With DFT-r2SCAN, we obtain for Sn-119 Mossbauer data on tetragonal SnGa2Ca5 [I4/mcm] an isomer shift at Sn nuclei (CaSnO3 or SnO2 standard) of 1.84 mm/s, a Sn Mössbauer ΔE_Q of 0.13 mm/s, an electric field gradient V_zz at Sn of -1.52 ×10²¹ V/m² and a Sn quadrupolar asymmetry parameter η_Q of 0.00.

Calculations on the 119Sn Mössbauer spectrum of Ra4SnI4 [C2/m] with r²SCAN+rVV10 yield an isomer shift at Sn nuclei (CaSnO3 or SnO2 standard) of 1.94 mm/s, a Sn Mössbauer ΔE_Q of -0.20 mm/s, an electric field gradient V_zz at Sn of 2.21 ×10²¹ V/m² and a Sn quadrupolar asymmetry parameter η_Q of 0.78.

Calculations on Sn-119 Mossbauer data on cubic Sn4InSr [F-43m] with DFT-r2SCAN yield an isomer shift at Sn nuclei (CaSnO3 or SnO2 standard) of 2.57 mm/s, a Sn Mössbauer ΔE_Q of -0.43 mm/s, an electric field gradient V_zz at Sn of 5.18 ×10²¹ V/m² and a Sn quadrupolar asymmetry parameter η_Q of 0.00.

Calculations on the 119Sn Mössbauer spectrum of Ag6AlSn [P4/mmm] with DFT-r2SCAN yield an isomer shift at Sn nuclei (CaSnO3 or SnO2 standard) of 2.08 mm/s, a Sn Mössbauer ΔE_Q of -0.16 mm/s, an electric field gradient V_zz at Sn of 1.90 ×10²¹ V/m² and a Sn quadrupolar asymmetry parameter η_Q of 0.00.

Calculations on Sn-119 Mossbauer data on chalcopyrite cadmium tin diarsenide with r²SCAN+rVV10 yield an isomer shift at Sn nuclei (CaSnO3 or SnO2 standard) of 1.80 mm/s, a Sn Mössbauer ΔE_Q of 0.00 mm/s, an electric field gradient V_zz at Sn of 0.049 ×10²¹ V/m² and a Sn quadrupolar asymmetry parameter η_Q of 0.00.

Calculations on Sn-119 Mossbauer data on tetragonal SnInSe2 [I4mm] with r²SCAN+rVV10 yield an isomer shift at Sn nuclei (CaSnO3 or SnO2 standard) of 3.05 mm/s, a Sn Mössbauer ΔE_Q of 1.17 mm/s, an electric field gradient V_zz at Sn of -14.1 ×10²¹ V/m² and a Sn quadrupolar asymmetry parameter η_Q of 0.00.

Calculations on Sn-119 Mossbauer data on orthorhombic VSnMnSe3 [Cmcm] with DFT-r2SCAN yield an isomer shift at Sn nuclei (CaSnO3 or SnO2 standard) of 2.46 mm/s, a Sn Mössbauer ΔE_Q of -0.90 mm/s, an electric field gradient V_zz at Sn of 10.5 ×10²¹ V/m² and a Sn quadrupolar asymmetry parameter η_Q of 0.47.

With DFT-r2SCAN, we obtain for Sn-119 Mossbauer data on orthorhombic SnAu10Ba [Pmmm] an isomer shift at Sn nuclei (CaSnO3 or SnO2 standard) of 3.23 mm/s, a Sn Mössbauer ΔE_Q of -0.91 mm/s, an electric field gradient V_zz at Sn of 9.96 ×10²¹ V/m² and a Sn quadrupolar asymmetry parameter η_Q of 0.81.

With DFT-r2SCAN, we obtain for Sn-119 Mossbauer data on tetragonal SnGa5In [P4/mmm] an isomer shift at Sn nuclei (CaSnO3 or SnO2 standard) of 2.60 mm/s and a Sn Mössbauer ΔE_Q of -0.02 mm/s.

Calculations on Sn-119 Mossbauer data on orthorhombic SnIn2Mg5 [Immm] with DFT-r2SCAN yield an isomer shift at Sn nuclei (CaSnO3 or SnO2 standard) of 2.18 mm/s, a Sn Mössbauer ΔE_Q of -0.71 mm/s, an electric field gradient V_zz at Sn of 8.56 ×10²¹ V/m² and a Sn quadrupolar asymmetry parameter η_Q of 0.09.

With r²SCAN+rVV10, we obtain for Sn-119 Mossbauer data on orthorhombic SnMnSr2Se5 [Cmc2_1] an isomer shift at Sn nuclei (CaSnO3 or SnO2 standard) of 1.56 mm/s, a Sn Mössbauer ΔE_Q of 0.53 mm/s, an electric field gradient V_zz at Sn of -6.28 ×10²¹ V/m² and a Sn quadrupolar asymmetry parameter η_Q of 0.26.

Calculations on the 119Sn Mössbauer spectrum of In3SnBi4 [C2/m] with r²SCAN+rVV10 yield an isomer shift at Sn nuclei (CaSnO3 or SnO2 standard) of 2.75 mm/s, a Sn Mössbauer ΔE_Q of 0.31 mm/s, an electric field gradient V_zz at Sn of -3.68 ×10²¹ V/m² and a Sn quadrupolar asymmetry parameter η_Q of 0.36.

Calculations on Sn-119 Mossbauer data on orthorhombic SnZnTi4 [Pmmn] with DFT-r2SCAN yield an isomer shift at Sn nuclei (CaSnO3 or SnO2 standard) of 1.60 mm/s, a Sn Mössbauer ΔE_Q of -0.95 mm/s, an electric field gradient V_zz at Sn of 10.5 ×10²¹ V/m² and a Sn quadrupolar asymmetry parameter η_Q of 0.74.

With DFT-r2SCAN, we obtain for Sn-119 Mossbauer data on tetragonal Sn2Au2Ba [I4/mmm] an isomer shift at Sn nuclei (CaSnO3 or SnO2 standard) of 2.03 mm/s, a Sn Mössbauer ΔE_Q of -0.65 mm/s, an electric field gradient V_zz at Sn of 7.82 ×10²¹ V/m² and a Sn quadrupolar asymmetry parameter η_Q of 0.00.

Calculations on Sn-119 Mossbauer data on cubic inverse perovskite SnBa3N with r²SCAN+rVV10 yield an isomer shift at Sn nuclei (CaSnO3 or SnO2 standard) of 1.98 mm/s and a Sn Mössbauer ΔE_Q of 0.00 mm/s.

With DFT-r2SCAN, we obtain for Sn-119 Mossbauer data on triclinic Mn7SnP12O48 [P1] an isomer shift at Sn nuclei (CaSnO3 or SnO2 standard) of -0.26 mm/s, a Sn Mössbauer ΔE_Q of -0.31 mm/s, an electric field gradient V_zz at Sn of 3.53 ×10²¹ V/m² and a Sn quadrupolar asymmetry parameter η_Q of 0.55.